compound  system  theory  remark  result
gas-phase reaction Al(CH3CH(CH3)O)(CH3)2 + Si(OCH3)(OSiH3)3 → Al(OSi(OSiH3)3)(CH3CH(CH3)O)(CH3) + C2H6  second reactant: a molecular model of a methoxy group; surface modeled: silica  PW6B95-D3(BJ)//ωB97X-D3(BJ)  not checked against measurements  activation enthalpy ΔH‡ at 298 K for the singlet pathway from isolated reactants 129.2 kJ/mol
gas-phase reaction SiH(CH3)3 + HCl → SiHCl(CH3)2 + CH4  -  PW6B95-D3(BJ)//ωB97X-D3(BJ)  the same calculation in ωB97M-V missed its lab check on activation energies  activation enthalpy ΔH‡ at 298 K for the singlet pathway from isolated reactants 140.9 kJ/mol
gas-phase reaction NbH(NMe2)4 → Nb(NMe2)3 + HNMe2  -  ωB97M(2)//PBE0-D3(BJ)  not checked against measurements; the saddle lies below the separated products; the products need a change of spin  one-step enthalpic barrier at 298 K 153.9 kJ/mol
gas-phase reaction Zn(C2H5)(hfac) → ZnH(hfac) + C2H4  hfac: hexafluoroacetylacetonate  PBE0-D3(BJ)  the same calculation in ωB97M-V missed its lab check on main-group barriers  enthalpy barrier at 298 K for one step 193.6 kJ/mol; Eyring activation entropy at 298 K and 1 bar (single step) -19 J/(mol K)
the gas-phase reaction Ru(EtCp)Et(CO)2 → Ru(EtCp)H(CO)2 + C2H4  -  r2SCAN-D4//PBE0-D3(BJ)  not checked against measurements  one-step enthalpic barrier at 298 K 189.8 kJ/mol
gas-phase reaction Sc(Me-amd)Cp2 → Sc(CH3)Cp2 + CH3NCNCH3  Me-amd: N,N'-dimethylacetamidinate  CCSD(T)//PBE0-D3(BJ)  the same calculation in ωB97M-V missed its lab check on main-group barriers; the saddle lies below the separated products; a bond opens before this saddle, over an unknown barrier  enthalpy barrier at 298 K for one step 245.7 kJ/mol
gas-phase reaction AsH2(OiPr) → AsH2(OH) + propene  -  r2SCAN-D4//PBE0-D3(BJ)  not checked against measurements  one-step enthalpic barrier at 298 K 222.3 kJ/mol
gas-phase protolysis Rh(acac)(cod) + HCOOH → Rh(HCOO)(cod) + Hacac  Hacac: acetylacetone (enol), acac: acetylacetonate, cod: 1,5-cyclooctadiene  PW6B95-D3(BJ)//ωB97X-D3(BJ)  the same calculation in ωB97M-V missed its lab check on activation energies; the saddle lies below the separated products  activation enthalpy ΔH‡ at 298 K for the singlet pathway from isolated reactants -10.1 kJ/mol
gas-phase reaction MoF6 + cyclo[NHSiH2NHSiH2] → Mo(NHSiH2NHSiH2F)F5  second reactant: a molecular model of a silazane ring of two Si; surface modeled: silicon nitride  PW6B95-D3(BJ)//ωB97X-D3(BJ)  not checked against measurements; a structure keeps a stray imaginary mode  activation enthalpy ΔH‡ at 298 K for the singlet pathway from isolated reactants -25.2 kJ/mol
gas-phase abstraction WH2Cp2 + NH2 → WHCp2 + NH3  -  r2SCAN-D4//ωB97X-D3(BJ)  the same calculation in ωB97M-V missed its lab check on activation energies; strong spin-orbit coupling is left out  doublet TS enthalpy relative to isolated reactants (T = 298 K) -14.8 kJ/mol
gas-phase protolysis Pt(CH3)2(cod) + HI → Pt(CH3)(cod)I + CH4  cod: 1,5-cyclooctadiene  PW6B95-D3(BJ)//ωB97X-D3(BJ)  the same calculation in ωB97M-V missed its lab check on activation energies  activation enthalpy ΔH‡ at 298 K for the singlet pathway from isolated reactants 18.6 kJ/mol
gas-phase reaction Cd(NEt2)2 → Cd(NHEt)(NEt2) + C2H4  -  CCSD(T)//PBE0-D3(BJ)  not checked against measurements; a lower saddle may have been missed  one-step enthalpic barrier at 298 K 248.6 kJ/mol